DFT results

strontium calcium oxide SrCa5O6 (C2/m), holes in the valence band / r2SCAN+SOC / thermoelectric power at 900 K and a carrier density of 1e+18 cm⁻³: 826 μV K⁻¹ / thermoelectric power at 900 K and a carrier density of 1e+19 cm⁻³: 628 μV K⁻¹ / thermoelectric power at 900 K and a carrier density of 1e+20 cm⁻³: 430 μV K⁻¹ / thermoelectric power at 900 K and a carrier density of 1e+21 cm⁻³: 239 μV K⁻¹
La2GeWO8 (I-4), mobile electrons / r2SCAN+SOC / thermoelectric power at 900 K and a carrier density of 1e+18 cm⁻³: -767 μV K⁻¹ / thermoelectric power at 900 K and a carrier density of 1e+19 cm⁻³: -569 μV K⁻¹ / thermoelectric power at 900 K and a carrier density of 1e+20 cm⁻³: -370 μV K⁻¹ / thermoelectric power at 900 K and a carrier density of 1e+21 cm⁻³: -173 μV K⁻¹
ordered MgSiAs1.5P0.5 (C2), holes in the valence band / r2SCAN+SOC / thermoelectric power at 900 K and a carrier density of 1e+18 cm⁻³: 708 μV K⁻¹ / thermoelectric power at 900 K and a carrier density of 1e+19 cm⁻³: 511 μV K⁻¹ / thermoelectric power at 900 K and a carrier density of 1e+20 cm⁻³: 323 μV K⁻¹ / thermoelectric power at 900 K and a carrier density of 1e+21 cm⁻³: 159 μV K⁻¹
Ge2OF2 (C2/m), holes / r2SCAN+SOC / thermoelectric power at 900 K and a carrier density of 1e+18 cm⁻³: 766 μV K⁻¹ / thermoelectric power at 900 K and a carrier density of 1e+19 cm⁻³: 568 μV K⁻¹ / thermoelectric power at 900 K and a carrier density of 1e+20 cm⁻³: 370 μV K⁻¹ / thermoelectric power at 900 K and a carrier density of 1e+21 cm⁻³: 177 μV K⁻¹
barium tantalum oxide BaTa2O6 (P-31m), mobile electrons / HSE06+SOC (remark: The electrons are so heavy that they may hop rather than move in bands, which the calculation assumes) / thermoelectric power at 900 K and a carrier density of 1e+18 cm⁻³: -902 μV K⁻¹ / thermoelectric power at 900 K and a carrier density of 1e+19 cm⁻³: -703 μV K⁻¹ / thermoelectric power at 900 K and a carrier density of 1e+20 cm⁻³: -505 μV K⁻¹ / thermoelectric power at 900 K and a carrier density of 1e+21 cm⁻³: -306 μV K⁻¹
strontium silver vanadium oxide SrAg2V4O12 (P4/nbm), holes in the valence band / r2SCAN+SOC (remark: The holes are so heavy that they may hop rather than move in bands, which the calculation assumes) / thermoelectric power at 900 K and a carrier density of 1e+18 cm⁻³: 806 μV K⁻¹ / thermoelectric power at 900 K and a carrier density of 1e+19 cm⁻³: 608 μV K⁻¹ / thermoelectric power at 900 K and a carrier density of 1e+20 cm⁻³: 409 μV K⁻¹ / thermoelectric power at 900 K and a carrier density of 1e+21 cm⁻³: 208 μV K⁻¹
C6H8O4Zn (P-1), holes in the valence band / r2SCAN+SOC (remark: The holes are so heavy that they may hop rather than move in bands, which the calculation assumes) / thermoelectric power at 900 K and a carrier density of 1e+18 cm⁻³: 791 μV K⁻¹ / thermoelectric power at 900 K and a carrier density of 1e+19 cm⁻³: 593 μV K⁻¹ / thermoelectric power at 900 K and a carrier density of 1e+20 cm⁻³: 395 μV K⁻¹ / thermoelectric power at 900 K and a carrier density of 1e+21 cm⁻³: 199 μV K⁻¹
SrCaZnSbAs (Cmc2_1), holes in the valence band / HSE06+SOC / thermoelectric power at 900 K and a carrier density of 1e+18 cm⁻³: 485 μV K⁻¹ / thermoelectric power at 900 K and a carrier density of 1e+19 cm⁻³: 334 μV K⁻¹ / thermoelectric power at 900 K and a carrier density of 1e+20 cm⁻³: 168 μV K⁻¹
BaCaMgAs2 (Cmc21), holes / HSE06+SOC / thermoelectric power at 900 K and a carrier density of 1e+18 cm⁻³: 578 μV K⁻¹ / thermoelectric power at 900 K and a carrier density of 1e+19 cm⁻³: 383 μV K⁻¹ / thermoelectric power at 900 K and a carrier density of 1e+20 cm⁻³: 203 μV K⁻¹ / thermoelectric power at 900 K and a carrier density of 1e+21 cm⁻³: 82 μV K⁻¹
SrZrGeO5 (C2/c), mobile electrons / r2SCAN+SOC / thermoelectric power at 900 K and a carrier density of 1e+18 cm⁻³: -564 μV K⁻¹ / thermoelectric power at 900 K and a carrier density of 1e+19 cm⁻³: -367 μV K⁻¹ / thermoelectric power at 900 K and a carrier density of 1e+20 cm⁻³: -182 μV K⁻¹ / thermoelectric power at 900 K and a carrier density of 1e+21 cm⁻³: -58 μV K⁻¹
rubidium mercury palladium bromide Rb2Hg2PdBr8 (C2/m), mobile electrons / HSE06+SOC / thermoelectric power at 900 K and a carrier density of 1e+18 cm⁻³: -720 μV K⁻¹ / thermoelectric power at 900 K and a carrier density of 1e+19 cm⁻³: -521 μV K⁻¹ / thermoelectric power at 900 K and a carrier density of 1e+20 cm⁻³: -322 μV K⁻¹ / thermoelectric power at 900 K and a carrier density of 1e+21 cm⁻³: -114 μV K⁻¹
zirconium titanium oxide ZrTi2O6 (Cm), mobile electrons / r2SCAN+SOC / thermoelectric power at 900 K and a carrier density of 1e+18 cm⁻³: -767 μV K⁻¹ / thermoelectric power at 900 K and a carrier density of 1e+19 cm⁻³: -568 μV K⁻¹ / thermoelectric power at 900 K and a carrier density of 1e+20 cm⁻³: -370 μV K⁻¹ / thermoelectric power at 900 K and a carrier density of 1e+21 cm⁻³: -175 μV K⁻¹
Ca2HfS4 (Cmmm), holes / r2SCAN+SOC / thermoelectric power at 900 K and a carrier density of 1e+18 cm⁻³: 750 μV K⁻¹ / thermoelectric power at 900 K and a carrier density of 1e+19 cm⁻³: 552 μV K⁻¹ / thermoelectric power at 900 K and a carrier density of 1e+20 cm⁻³: 358 μV K⁻¹ / thermoelectric power at 900 K and a carrier density of 1e+21 cm⁻³: 185 μV K⁻¹
bismuth zinc zirconium oxide Bi2ZnZrO6 (R3), holes in the valence band / r2SCAN+SOC / thermoelectric power at 900 K and a carrier density of 1e+18 cm⁻³: 844 μV K⁻¹ / thermoelectric power at 900 K and a carrier density of 1e+19 cm⁻³: 646 μV K⁻¹ / thermoelectric power at 900 K and a carrier density of 1e+20 cm⁻³: 447 μV K⁻¹ / thermoelectric power at 900 K and a carrier density of 1e+21 cm⁻³: 248 μV K⁻¹
BaCuTeF (P4/nmm), holes in the valence band / r2SCAN+SOC (remark: The undoped crystal's own electrons and holes change the coefficient by 10 μV/K or more up to 10¹⁸ per cm³ at 900 K, and the second set's often at heavier doping and lower temperature too. Those values hang on the gap, and on giving electrons and holes the same relaxation time. r2SCAN usually makes a gap too narrow. HSE06 gives these bands a gap of 1.72 eV) / thermoelectric power at 900 K and a carrier density of 1e+18 cm⁻³: 609 μV K⁻¹ / thermoelectric power at 900 K and a carrier density of 1e+19 cm⁻³: 439 μV K⁻¹ / thermoelectric power at 900 K and a carrier density of 1e+20 cm⁻³: 249 μV K⁻¹ / thermoelectric power at 900 K and a carrier density of 1e+21 cm⁻³: 105 μV K⁻¹
Ag2CuSbS4 (I-42m), holes in the valence band / r2SCAN+SOC (remark: The undoped crystal's own electrons and holes change the coefficient by 10 μV/K or more up to 10¹⁹ per cm³ at 300 K, up to 10²⁰ at 600 K and up to 10²⁰ at 900 K, and the second set's often at heavier doping and lower temperature too. Those values, of which some even have their sign reversed, hang on the gap, and on giving electrons and holes the same relaxation time. r2SCAN usually makes a gap too narrow. HSE06 gives these bands a gap of 0.68 eV) / thermoelectric power at 900 K and a carrier density of 1e+18 cm⁻³: -59 μV K⁻¹ / thermoelectric power at 900 K and a carrier density of 1e+19 cm⁻³: -41 μV K⁻¹ / thermoelectric power at 900 K and a carrier density of 1e+20 cm⁻³: 131 μV K⁻¹ / thermoelectric power at 900 K and a carrier density of 1e+21 cm⁻³: 171 μV K⁻¹